DFT results

LaNiCuAl₂(100) slab (P4/nmm, No. 129), 6.3 Å film by r2SCAN -> electronic DOS in a window of about ±0.2 eV centered on the Fermi energy 0.786 states/eV per atom
Zr₄TiZn(110) slab (P4/mmm, No. 123), 6.5 Å film by SG4 -> electronic DOS in a window of about ±0.2 eV centered on the Fermi energy 1.398 states/eV per atom
TaMo₇ (R-3m, No. 166) by PBEsol -> electronic DOS in a window of about ±0.2 eV centered on the Fermi energy 0.468 states/eV per atom, GH 126.5 GPa, aggregate Young's modulus Y (VRH) 328.7 GPa, elastic constant C11 433.5 GPa, elastic constant C12 183.6 GPa, elastic constant C13 200.3 GPa
Ti₅Co(10-10) slab (P6₃/mmc, No. 194), 4.7 Å film by WC -> electronic DOS in a window of about ±0.2 eV centered on the Fermi energy 1.648 states/eV per atom
Ti₆RuFe, slab model of the (100) surface, about 11 Å thick ({110} on the underlying tetragonal axes), with Ni for the outermost Fe by PBEsol -> electronic DOS in a window of about ±0.2 eV centered on the Fermi energy 1.161 states/eV per atom
Mg₃Y₃CuZn₂(10-10) slab (P-62m, No. 189), 19.2 Å film by PBEsol -> electronic DOS in a window of about ±0.2 eV centered on the Fermi energy 1.037 states/eV per atom
Sr₂CaZn₉(100) slab (C2/m, No. 12), 4.5 Å film by HSE06 (remark: doubtful) -> electronic DOS in a window of about ±0.2 eV centered on the Fermi energy 0.574 states/eV per atom
MgPd₅Al₄(110) slab (P4/mmm, No. 123), 4.3 Å film by rev-vdW-DF2 (remark: doubtful) -> electronic DOS in a window of about ±0.2 eV centered on the Fermi energy 0.449 states/eV per atom
Fe₂NiB(100) slab (Pnma, No. 62), 7.9 Å film by PBEsol -> electronic DOS in a window of about ±0.2 eV centered on the Fermi energy 0.879 states/eV per atom, spin polarization around the Fermi energy -40.05 %, maximum site-projected spin moment 2.481 μB
TiNbWAl(110) slab (P4mm, No. 99), 11.5 Å film by PBEsol -> electronic DOS in a window of about ±0.2 eV centered on the Fermi energy 0.775 states/eV per atom
TaNbCrRu (P4mm, No. 99) by WC -> electronic DOS in a window of about ±0.2 eV centered on the Fermi energy 0.438 states/eV per atom, avg. Fermi velocity vF 3.610 10⁵ m/s
Ni₂Zr₃Ge₄ (C2/m, No. 12) by HSEsol -> electronic DOS in a window of about ±0.2 eV centered on the Fermi energy 0.350 states/eV per atom
Ta₆WMo(100) slab (I4/mmm, No. 139), 9.1 Å film by r2SCAN+SOC -> electronic DOS in a window of about ±0.2 eV centered on the Fermi energy 0.923 states/eV per atom
nickel disulfide(100) slab (Pnnm, No. 58), 4.5 Å film by HSE06 -> electronic DOS in a window of about ±0.2 eV centered on the Fermi energy 0.651 states/eV per atom
La4Zn2O (I4/mmm), (001) surface, 7.3 Å film by r2SCAN -> electronic DOS in a window of about ±0.2 eV centered on the Fermi energy 0.891 states/eV per atom
CrRh₃, slab model of the (100) surface, about 8 Å thick by PBEsol -> electronic DOS in a window of about ±0.2 eV centered on the Fermi energy 1.466 states/eV per atom, spin polarization around the Fermi energy 16.92 %, maximum site-projected spin moment 2.586 μB